DFT results

| Formula | System | Theory | Remark | F binding energy (positive if bound) relative to interstitial F 6.7 Å into GaAs, Fermi level at the GaAs VBM [eV] | Binding energy of F (positive for bound) referenced to the F interstitial 6.7 Å deep in GaAs, EF at midgap of GaAs [eV] | Energy to release F into an interstitial site 6.7 Å into GaAs, Fermi level at the GaAs conduction-band minimum [eV] |
|---|---|---|---|---|---|---|
| gallium dangling bond back-bonded to three As atoms with an F atom added, near the interface of HfO₂ on GaAs(110) | 0.9 Å into GaAs from interface 2, the lower-side (110) GaAs–HfO₂ interface | r²SCAN | one site in one model; the site was built around H, so may be tight; a lower structure may be missing; the passivant also bonds to other atoms; not checked against measurements | 2.09 | 2.09 | 2.05 |